Computed values

TlSnCl5 (space group C2/m)
functional: r²SCAN+rVV10
average volume per atom: 27 Å³ per atom

CsSrGe2 (space group Pmmn)
functional: DFT-PBE
average volume per atom: 35 Å³ per atom